rVV10 gives hexagonal GST147 (+1.2% biaxial strain in the (0001) plane) a frequency of the lowest Γ-point optical mode (negative values denote imaginary frequencies) of -33.81 1/cm.

LDA predicts that HfZrN2 (#43) has a calculated E_g of 0.0 eV.

PW91 predicts that CoNi2Cu3Sn2 (#6) (+1.5% uniaxial strain along [100]) has a DOS within ~0.2 eV of E_F of 0.598 states/eV per atom.

PBE gives MnNi2P (#225) a frequency of the lowest Γ-point optical mode (negative values denote imaginary frequencies) of 137.4 1/cm.

rSCAN predicts that chalcopyrite copper gallium ditelluride has a calculated E_g of 0.7 eV. Measurements on it find a band gap of 1.23 eV (chalcopyrite).

LDA predicts that Ni2STe (#160) (-3.6% biaxial strain in the (0001) plane, other dimensions held) has a DOS within ~0.2 eV of E_F of 0.515 states/eV per atom, a mean Fermi speed of 5.989 10⁵ m/s, an E(ε) − E(0) of 37.02 meV/atom and an average in-plane stress (σ_xx + σ_yy)/2 (tensile > 0) of -10.70 GPa.

PBEsol predicts that SiO2 (P6422) (remark: doubtful) has a harmonic mean of the directional hole effective masses of 2.773 m₀.

PBE gives CuSbCl4 (C2/m) (remark: doubtful) a harmonic mean of the directional hole effective masses of 2.363 m₀.

LDA predicts that GeSi3O8 (#10) (+2% biaxial strain in the (001) plane) has a harmonic mean of the directional hole effective masses of 1.300 m₀.

MACE-MPA-0 (machine-learned potential) predicts that ZnSc2GeO6 (#187) has a V/N of 12 Å³ per atom.

PBEsol predicts that MgInAlO4 (#160) has an effective mass of electrons of 0.30 m₀.

PBE gives CaZrO2Se (Amm2) a formation energy per atom of -2.5 eV per atom.

PBEsol gives Ge5SiN8 (#6) (-3.6% biaxial strain in the (001) plane) an E(ε) − E(0) of 37.25 meV/atom and an average in-plane stress (σ_xx + σ_yy)/2 (tensile > 0) of -14.22 GPa.

GW (G₀W₀@PBE) gives marcasite iron disulphide (-1.6% uniaxial strain along [001]) (remark: doubtful: the k-points may have missed a band edge, or a crossing of bands) a calculated E_g of 0.8 eV.

MACE-MPA-0+D3(BJ) (machine-learned potential) predicts that lutetium disilicate (#11) (remark: without LO-TO splitting) has an ω_max(Γ) of 1035 1/cm.

PBE predicts that In5Sn7 (#107) has a V/N of 31 Å³ per atom.

PBEsol predicts that a 2D sheet of MoReS4 (+0.5% uniaxial strain along a shortest lattice vector) has a workfunction of 4.5 eV.

rev-vdW-DF2 predicts that SnGeTe2 (#31) has a D_calc of 6.181 g/cm^3, an average nearest-neighbour interatomic distance of 2.886 Å, an a-axis lattice constant of 4.317 Å, a length of lattice vector b of 11.96 Å, a unit cell dimension c of 4.648 Å and an average distance from the Te site to its 3 nearest neighbors of 2.915 Å.

PBEsol gives FePtNi6 (#25) a DOS within ~0.2 eV of E_F of 1.250 states/eV per atom, a spin polarisation near the Fermi level of -69.30 % and a largest on-site spin moment of 2.861 μ_B.

PBE+U predicts that Cs3Mn2FeF9 (#194) has an a-axis lattice constant of 6.317 Å and a unit cell dimension c of 15.16 Å.

rSCAN predicts that La2AgCuSi2 (#187) has a DOS within ~0.2 eV of E_F of 0.545 states/eV per atom.

PBEsol gives HfGePbO6 (#3) (remark: doubtful) a harmonic mean of the directional hole effective masses of 4.647 m₀.

LDA (VWN) gives zinc-blende GaN (F-43m) a calculated E_g of 1.7 eV. In the lab, it shows a band gap of 3.23 eV (cubic, 300 K).

HSE03 gives a 2D sheet of Sn2Ge2SeTe3 (+1.6% biaxial strain in its plane) (remark: doubtful) an EA of 3.7 eV.